formula  system  theory  remark  ionization potential [eV]
NbOBrI  two-dimensional (2D) nanosheet, in-plane strain: -1.5%, biaxial  PBEsol  -  5.25
InS  sheet, +1.5% uniaxial strain in its plane, at right angles to a shortest lattice vector  TPSS  -  6.42
BiSbTe3  two-dimensional (2D) nanosheet  PBEsol  -  5.27
CrGaS2Cl2  two-dimensional (2D) nanosheet  PBEsol+U  doubtful  6.44
ordered W0.5Mo0.5S2  two-dimensional (2D) nanosheet  MS2  -  6.00
SnS2  two-dimensional (2D) nanosheet, in-plane strain: +3%, biaxial  PBE+D3(BJ)  -  6.97
MoTe2  sheet, +4.8% uniaxial strain along a shortest lattice vector  PBEsol  -  5.00
ordered PbS0.5Se0.5  two-dimensional (2D) nanosheet  r2SCAN  doubtful  4.52
WTeSe  two-dimensional (2D) nanosheet  r2SCAN  doubtful  5.00
Ga6TeSe2S3  two-dimensional (2D) nanosheet, -1.6% uniaxial strain along the shortest lattice vector  PBEsol  doubtful  5.88
CdO  two-dimensional (2D) nanosheet, in-plane strain: +2.4%, biaxial  rSCAN  -  4.54
ordered Sn0.5Ge0.5Se0.5Te0.5  two-dimensional (2D) nanosheet, uniaxial strain ε_yy = -0.8%, y in-plane and ⊥ shortest lattice vector  PBE  doubtful  3.88
TiSn3S7Se  two-dimensional (2D) nanosheet  PBEsol  -  6.49
GeSc2Te4  two-dimensional (2D) nanosheet, uniaxially strained by +2.4% along a shortest lattice vector, transverse dimensions unchanged  HSE06  -  5.60
TlI  two-dimensional (2D) nanosheet  LDA  -  5.24
BiTeCl  two-dimensional (2D) nanosheet  rSCAN  -  6.34
ZrSSe  two-dimensional (2D) nanosheet, lattice fixed to that of PtSSe  PBEsol  -  5.58
GeSiO3  sheet  PBE  -  5.87
WSeS  sheet, +1.5% uniaxial strain along a shortest lattice vector  LAK  doubtful  5.41
GeBiSbTe4  two-dimensional (2D) nanosheet, uniaxial strain ε_yy = +2%, y in-plane and ⊥ shortest lattice vector  HSE06  doubtful  5.54
Ge2PBr  sheet, +1.2% biaxial strain in its plane  r2SCAN  -  5.69
ordered In0.5Ga0.5Se  two-dimensional (2D) nanosheet, +3.2% uniaxial strain along the shortest lattice vector  PBEsol  doubtful  5.82
ordered Sn0.5Ge0.5Se2  two-dimensional (2D) nanosheet  PBE  -  5.81
SnAsSe3  two-dimensional (2D) nanosheet, uniaxial strain ε_yy = +2.4%, y in-plane and ⊥ shortest lattice vector  r2SCAN  -  5.28
GeBiSbS4  two-dimensional (2D) nanosheet, in-plane strain: +0.5%, biaxial  HSE06@PBE  doubtful  6.02
H2CdO2  two-dimensional (2D) nanosheet, in-plane strain: -1%, biaxial  PBEsol+SOC  -  4.23
Sn3MgO4  two-dimensional (2D) nanosheet  TPSS  doubtful  4.71
InSb3Se2Te4  two-dimensional (2D) nanosheet  LDA  doubtful  5.21
ordered Cd0.5Mg0.5Cl2  two-dimensional (2D) nanosheet, in-plane strain: +3.2%, biaxial  PBE  -  8.02
BiSbSe2Te  two-dimensional (2D) nanosheet  HSE06  doubtful  6.00
W3S4Se2  two-dimensional (2D) nanosheet  PBE  doubtful  5.21
WTe2  two-dimensional (2D) nanosheet, uniaxially strained by +3% along a shortest lattice vector, transverse dimensions unchanged  PBE  -  4.76